[r²SCAN] Nb3RhTa4 [P4/mmm]: main component Vzz of the EFG tensor at Rh = -11.5 ×10²¹ V/m², electric field gradient asymmetry η at the rhodium nucleus = 0.00
[r²SCAN] Cr2HoNaO8 [I-4m2]: effective hole mass parallel to the ab plane = 4.0 m_0, effective hole mass along the crystallographic c axis = 9.9 m_0
[r2SCAN+rVV10] Ba8BiP4 [C2/m]: V/N = 48.1 Å^3/atom
[r²SCAN] BaCs2F12Zn3 [R-3m]: magnetic moment per atom = 0.11 μB/atom
[r²SCAN] FrO4PtRb2 [Immm]: ΔHf = -1.19 eV/atom
[r²SCAN] ordered Hf0.5Zr0.5Ga3 [P4/mmm]: V/N = 17.0 Å^3/atom
[r²SCAN] AuIn2Rh [P4/mmm]: average QTAIM atomic volume of Rh = 18.4 Å^3, average QTAIM atomic volume of Au = 22.0 Å^3, average QTAIM atomic volume of In = 16.0 Å^3
[r2SCAN+rVV10] Te5Ti [Cm]: bandgap pressure coefficient αP = -80.5 meV/GPa, theoretical hydrostatic deformation potential of the gap (dE_g/dlnV) = 1.71 eV, theoretical dE_g^dir/d ln V = 0.26 eV, bulk modulus = 21.3 GPa
[r²SCAN] Ag2CdS4Ti [I-42m]: me* = 1.00 m_0
[r²SCAN] C5La4Ru3 [C2/m]: V/N = 18.2 Å^3/atom
[r²SCAN] PRh2SiYb [I4mm]: unscreened Drude plasma energy = 3.43 eV, minimum unscreened plasma energy over polarizations = 3.14 eV, energy of the lowest-lying plasmon = 17.11 eV, −Re(ε)/Im(ε) at a wavelength of 633 nm = 0.18, solar absorptivity of the opaque material = 44 %, daylight transmittance of a 10 nm film = 31 %
[r²SCAN] GePt5Sb [P4/mmm]: average QTAIM atomic volume of Pt = 17.9 Å^3, average QTAIM atomic volume of Ge = 12.2 Å^3, average QTAIM atomic volume of Sb = 16.7 Å^3
[r²SCAN] Sc4PdAgZn2 [R-3m]: worst-axis resistivity scaling figure of merit ρ0 × λ = 11.7 ×10⁻¹⁶ Ω m²
[r²SCAN] Cs3Ge9H6N2 [P21/c]: formation energy relative to the convex hull = 11 meV per atom, atomization energy per atom = 3.26 eV/atom, crystal density = 3.71 g cm⁻³
[r2SCAN+U] HT-LCO: average QTAIM atomic volume of Li = 2.8 Å^3, average QTAIM atomic volume of Co = 7.0 Å^3, average QTAIM atomic volume of O = 11.0 Å^3
[r²SCAN] Hf3CoGa3Ge2 [P-62m]: main component Vzz of the EFG tensor at Hf = -5.83 ×10²¹ V/m², electric field gradient asymmetry η at the hafnium nucleus = 0.12, magnitude of CQ(Hf) = 475 MHz, highest nuclear quadrupole resonance frequency of hafnium = 102 MHz, main component Vzz of the EFG tensor at Co = 0.50 ×10²¹ V/m², electric field gradient asymmetry η at the cobalt nucleus = 0.00
[r2SCAN+rVV10] Cl5CsPu2 [Immm]: Pu–Cl nearest-neighbor distance = 2.84 Å, Cs–Cl nearest-neighbor distance = 3.58 Å
[r²SCAN] NiCu [Cmmm]: density of states at the Fermi level = 0.62 per eV per atom
[r²SCAN] Au2CaGaZn2 [P-3m1]: worst-axis resistivity scaling figure of merit ρ0 × λ = 18.0 ×10⁻¹⁶ Ω m²
[r2SCAN+U] CeCoCr2O8 [Cm]: energy separation between the spin-up and spin-down valence band maxima = 0.16 eV, conduction band edge splitting ΔEc between spin channels = 0.11 eV
[HSE] Ca3SiAs4 [Pnma]: theoretical energy band gap = 1.74 eV
[r²SCAN] AgFe4Zr5 [P4/mmm]: average interband dielectric loss factor ε″ over the 800–2500 nm band = 44
[r2SCAN+U] NiTi2O2(PO4)2 [P21/c]: shear modulus = 64.4 GPa, E = 163 GPa, lateral contraction ratio ν = 0.26, crystal density = 3.63 g cm⁻³, bulk modulus = 107 GPa, elastic anisotropy index Aᵁ = 0.46
[r²SCAN] Mg2Zr2NiPtZn2 [P-4m2]: absorption cross section per unit volume of a small sphere in water from 400 to 700 nm = 15 μm²/μm³, absorption cross section per unit volume of a small sphere in water from 700 to 1350 nm = 5.5 μm²/μm³
[r2SCAN+rVV10] Rb4HgCl6 [R-3c]: average Bader charge of Rb = 0.86 e, average Bader charge of Hg = 0.91 e, average Bader charge of Cl = -0.73 e
[r2SCAN+rVV10] H3KO6Se2 [P21/c]: effective hole mass for density of states calculations = 10 m_0, effective density of states in the valence band at room temperature = 8.2e+20 per cm³, VB1–VB2 splitting = 0.00 eV
[r²SCAN] Cu2EuGe2 [I4/mmm]: average interband dielectric loss factor ε″ over the 800–2500 nm band = 34
[r²SCAN] SrPdZn2In [Imm2]: C11 = 73.4 GPa, C12 = 43.8 GPa, C13 = 58.2 GPa, C22 = 80.6 GPa, C23 = 54.6 GPa, C33 = 87.4 GPa
[r2SCAN shifted to the HSE06 gap] CsO4Rb2V [Pmn21]: long-wavelength refractive index = 1.70, high-frequency relative permittivity = 2.90, index of refraction n for 589 nm light = 1.74, long-wavelength Δn = 0.005, birefringence at 589 nm = 0.006, νd = 31
[r²SCAN] Ru2SnY2 [Immm]: n(Y 4d) per atom summed over filled states = 2.0, Y 4d-band center vs. EF (occupied states) = -2.08 eV, n(Ru 4d) per atom summed over filled states = 7.5, Ru 4d-band center vs. EF (occupied states) = -2.12 eV, n(Sn 5s) per atom summed over filled states = 1.3, Sn 5s-band center vs. EF (occupied states) = -8.11 eV
[r2SCAN shifted to the HSE06 gap] F7IrLi3 [Cm]: refractive index at 589 nm for light polarized nearly perpendicular to the ab plane = 1.54, n(589 nm) at 6° from the a axis = 1.69, b-axis refractive index at 589 nm = 1.69
[r²SCAN] AuBa2CaO6 [Fm-3m]: local magnetic moment on Au = 0.14 μB, local magnetic moment on O = 0.13 μB